Simulation summary

## BaSiP₂O₈ (C2/m, no. 12), -2% uniaxial strain along [010]
DFT (PBEsol) results
cell volume per atom: 12 Å³/atom

## PdGaO₂ (R3̄m, no. 166)
r²SCAN+rVV10 results
cell volume per atom: 11 Å³/atom

## NiAl₂ (Fm3̄m, no. 225)
DFT-LDA results
ΔE_f: -0.5 eV/atom

## TiIrRhSn (I4̄m2, no. 119)
HISS results
remark: doubtful: the average over energy may be far from the value at the Fermi level itself, and can even change the other way
DOS within ~0.2 eV of E_F: 0.075 states/eV per atom

## YIn4GaN6 (C2/m), on the lattice of ScIn4GaN6
RS-DDH results
computed band gap E_g: 1.3 eV

## In2Al4P3As3 (P3m1)
PET-OMAD-S (machine-learned potential) results
B_0: 69 GPa

## Ga₇P₅Sb₂ (R3m, no. 160)
DFT (PBEsol) results
lowest q = 0 optical phonon frequency ν_opt (minus sign if imaginary): 31.03 cm-1

## ordered In₀.₄Ga₀.₂Al₀.₄P (I4̄m2, no. 119), +1.5% shear strain between [110] and [001]
hybrid DFT (HSE06) results
computed min. direct gap: 2.212 eV

## PbHg₂MgTe₄ (I4̄, no. 82)
MACE-MPA-0 (machine-learned potential) results
lowest q = 0 optical phonon frequency ν_opt (minus sign if imaginary): 12.43 cm-1

## NiCuZnAl (Cmm2)
PBEsol+DMFT results
largest screened d-shell local moment in the paramagnetic phase: 0.044 μ_B
largest equal-time local magnetic moment of any d shell: 0.896 μ_B
mass enhancement factor: 1.104

## ZrGaZn2 (I4/mmm), on the lattice of ZrGaAl2
r²SCAN-L results
DOS within ~0.2 eV of E_F: 0.749 states/eV per atom
mean carrier speed at the Fermi energy: 4.467 10⁵ m/s

## Hf₂GaB₆ (P6/mmm, no. 191)
MACE-MPA-0 (machine-learned potential) results
elastic stiffness coefficient c44: 116.9 GPa
ν_VRH: 0.239
longitudinal sound velocity v_l (polycrystalline): 6.537 km s⁻¹
shear sound speed (polycrystalline): 3.830 km s⁻¹
Debye temperature (elastic): 588.5 K

## LiSrAs (P6̄m2, no. 187)
DFT (PBEsol) results
elastic stiffness coefficient c13: 10.27 GPa
elastic stiffness coefficient c33: 90.61 GPa
elastic stiffness coefficient c44: 19.21 GPa
ν_VRH: 0.214
longitudinal sound velocity v_l (polycrystalline): 4.461 km s⁻¹
shear sound speed (polycrystalline): 2.690 km s⁻¹

## HfTaNb (Imma, no. 74)
r²SCAN+SOC results
computed band gap E_g: 0.0 eV

## orthorhombic ruthenium diboride, +2.25% shear strain between [001] and [100]
DFT (r2SCAN) results
remark: without LO-TO splitting
maximum zone-center phonon frequency (no LO-TO splitting): 832 cm-1

## Co₃PdGeSi₃ (R3, no. 146)
DFT (r2SCAN) results
ΔE_f: -0.3 eV/atom

## Ta3Mn (P4/mmm)
DFT (r2SCAN) results
lowest q = 0 optical phonon frequency ν_opt (minus sign if imaginary): 108.6 cm-1

## ScYTl₂Te₃S (Pm, no. 6)
DFT (PBEsol) results
orientationally averaged effective hole mass (harmonic average): 0.245 m0
Voigt–Reuss–Hill shear modulus: 21.96 GPa
aggregate Young's modulus Y (VRH): 54.76 GPa
ν_VRH: 0.247
longitudinal sound velocity v_l (polycrystalline): 3.125 km s⁻¹

## InGaNSb (Pmn2₁, no. 31)
DFT (r2SCAN) results
a: 3.878 Å
cell parameter along the b axis: 6.822 Å
c-axis length: 6.414 Å
mass density: 6.269 g/cm³
mean NN distance: 2.179 Å

## Si₄C₃Ge (P4̄3m, no. 215), -0.5% biaxial strain in the (001) plane
DFT (r2SCAN) results
DOS within ~0.2 eV of E_F: 0.113 states/eV per atom
E(ε) − E(0): 0.671 meV/atom
average in-plane stress (tensile positive): -1.643 GPa

## SnCd₂SSe₂ (P3m1, no. 156)
PET-MAD-S 1.6 (machine-learned potential) results
cell volume per atom: 23 Å³/atom

## TiAlC₂ (P4/mmm, no. 123)
HISS+SOC results
DOS within ~0.2 eV of E_F: 0.439 states/eV per atom
mean carrier speed at the Fermi energy: 4.882 10⁵ m/s

## kesterite-type Cu₂ZnGeTe₄, +2% uniaxial strain along [100], other dimensions held
DFT (PBEsol) results
lowest q = 0 optical phonon frequency ν_opt (minus sign if imaginary): 54.68 cm-1

## Ca2MgVO4 (Cmmm)
DFT (PBEsol) results
remark: not the ground state
net magnetic moment μ: 0.4 μB per atom